{"formula": "monoclinic (P21/c) ZrO2 with Ba on 6.25% of the cation sites and Ta on 12.5% of the cation sites", "case": "stress-free, one quasi-random Zr26Ta4Ba2O64 cell", "xc": "r2SCAN+rVV10", "density [g/cm³]": 6.396, "effective polar phonon frequency [cm-1]": 316}
{"formula": "ZrO2 in the monoclinic P21/c phase, Y substituting on 6.25% of cation sites and Cl on 3.12% of anion sites", "case": "stress-free, one quasi-random Zr30Y2O62Cl2 cell", "xc": "r2SCAN+rVV10", "density [g/cm³]": 5.801, "effective polar phonon frequency [cm-1]": 335}
{"formula": "wurtzite GaN with Sr on 25% of the cation sites and Ti on 25% of the cation sites", "case": "stress-free, one quasi-random Ga24Sr12Ti12N48 cell", "xc": "r2SCAN+rVV10", "density [g/cm³]": 5.098, "effective polar phonon frequency (perpendicular to c) [cm-1]": 465, "effective polar phonon frequency (along c) [cm-1]": 403}
{"formula": "cubic wolfram", "sg": "Im-3m", "case": "randomly distributed substitutional Ar on W sites, 6.0 per 100 lattice sites", "xc": "GGA-PBEsol", "density [g/cm³]": 18.5, "volume change from the perfect crystal with as many sites (uncertain by 0.5 points or more) [%]": 1.2}
{"formula": "cubic scandium trialuminide", "sg": "Pm-3m", "case": "randomly distributed substitutional Ta on Sc sites, 12.0 per 100 lattice sites, or 48% of the Sc sites", "xc": "GGA-PBEsol", "density [g/cm³]": 4.88, "volume change from the perfect crystal with as many sites (uncertain by 0.5 points or more) [%]": -4.0}
{"formula": "cubic trinickel silicide", "sg": "Pm-3m", "case": "randomly distributed substitutional Ni on Si sites, 5.8 per 100 lattice sites, or 23% of the Si sites, begun with parallel moments", "xc": "GGA-PBEsol", "density [g/cm³]": 8.47, "volume change from the perfect crystal with as many sites (uncertain by 0.5 points or more) [%]": 0.0}
{"formula": "solid Sn(S2CNEt2)4", "case": "molecular crystal, space group C2/c, 2 formula units per primitive cell", "xc": "rev-vdW-DF2", "density [g/cm³]": 1.575, "lattice constant along the unique axis [Å]": 15.330, "lowest optical phonon wavenumber at Γ [cm-1]": 25}
{"formula": "cubic iridium", "sg": "Fm-3m", "case": "randomly distributed substitutional Mg on Ir sites, 12.0 per 100 lattice sites", "xc": "GGA-PBEsol", "density [g/cm³]": 20.1, "volume change from the perfect crystal with as many sites (uncertain by 0.5 points or more) [%]": 0.9}
{"formula": "solid C12H24B2O4 (SMILES CC1(C)OB(B2OC(C)(C)C(C)(C)O2)OC1(C)C)", "case": "molecular crystal, space group P21/c, 2 formula units per primitive cell, an ordered model of a disordered crystal", "xc": "rev-vdW-DF2", "density [g/cm³]": 1.156, "lattice constant along the unique axis [Å]": 7.444, "lowest optical phonon wavenumber at Γ [cm-1]": 33}
{"formula": "tetragonal P42/nmc Hf0.5Zr0.5O2 with Gd substituting 12.5% of the cation sites and F substituting 6.25% of the anion sites", "case": "stress-free, one quasi-random Hf14Zr14Gd4O60F4 cell", "xc": "r2SCAN+rVV10", "density [g/cm³]": 8.256, "effective polar phonon frequency [cm-1]": 217}
{"formula": "P42/nmc tetragonal polymorph of ZrO2 with 3.12% of the anion sites substituted by N and 3.12% by Cl", "case": "stress-free, Zr32O60N2Cl2 cell", "xc": "r2SCAN+rVV10", "remark": "the tetragonal cell is distorted, and is tetragonal only on average", "density [g/cm³]": 5.939, "effective polar phonon frequency [cm-1]": 141}
{"formula": "solid Zn(C12H28NP2Te2)2 (C12H28NP2Te2 has SMILES CC(C)P(=[Te])(N=P([Te-])(C(C)C)C(C)C)C(C)C)", "case": "molecular crystal, space group P21/c, 4 formula units per primitive cell", "xc": "rev-vdW-DF2", "density [g/cm³]": 1.921, "lattice constant along the unique axis [Å]": 15.698}
{"formula": "solid C10H14GeN2 (SMILES CC(C)(C)[N]1[Ge][NH]c2ccccc21)", "case": "molecular crystal, space group P-1, 16 formula units per primitive cell", "xc": "rev-vdW-DF2", "density [g/cm³]": 1.508}
{"formula": "Ni54Al36C10 as a non-crystalline solid", "case": "melt-quenched", "xc": "GGA-PBEsol", "remark": "some light atoms bonded to each other; not fully relaxed; a learned potential made the glass", "density [g/cm³]": 6.23}
{"formula": "cubic nickel monoaluminide", "sg": "Pm-3m", "case": "randomly distributed substitutional Hf on Al sites, 11.8 per 100 lattice sites, or 24% of the Al sites", "xc": "GGA-PBEsol", "remark": "not fully relaxed", "density [g/cm³]": 7.93, "volume change from the perfect crystal with as many sites (uncertain by 0.5 points or more) [%]": 9.0}
{"formula": "solid Gd(bipy)(C6H9O2)3 (C6H9O2 has SMILES CCC(=O)C=C(C)[O-])", "case": "molecular crystal, space group P21/c, 4 formula units per primitive cell, hypothetical packing copied from the Er analogue", "xc": "rev-vdW-DF2", "density [g/cm³]": 1.588, "lattice constant along the unique axis [Å]": 23.071}